r²SCAN run on BaCa2(O2)3 (P6_3/mcm) finished: V/N = 15.7 A^3/atom
r2SCAN+U run on NiMnAl2O6 (R3) finished: V/N = 9.0 A^3/atom
r²SCAN run on YNb4Mn2Fe6 (P6/mmm) (remark: the magnetic order is undecided) finished: maximum local moment m_max = 3.34 μ_B, magnetization = 0.00 T, magnitude of the spin polarization at the Fermi level = 0.0 %, energetic preference for ferromagnetism over the lowest-lying alternative ordering = -38 meV per magnetic atom
HSE06 run on YAuO2 (P6_3/mmc) finished: E_form = -2.33 eV atom⁻¹
r²SCAN run on CsLi2Ba2MgF9 (P63/mmc) finished: E_form = -3.67 eV atom⁻¹
r2SCAN+U run on Hg2AlCrF5 (Cmmm) finished: V/N = 17.6 A^3/atom
r2SCAN+D4 run on OH2ICl (Cm) finished: magnetization M = 0.00 μB per atom
r²SCAN run on ZrVSe2 (P2_1/m) finished: V/N = 19.4 A^3/atom
r²SCAN run on FeRhIr (Cmmm) finished: magnetization M = 0.00 μB per atom
r2SCAN+rVV10 run on Be2(BO3)Br (P3) finished: E_form = -2.48 eV atom⁻¹
GGA-PBE run on K2ScIO6 (Fm-3m) finished: crystal density = 4.37 g/cm3, energy of cohesion = 4.19 eV atom⁻¹
rev-vdW-DF2 run on MgZr2Br6 (P-3m1) finished: magnetization M = 0.00 μB per atom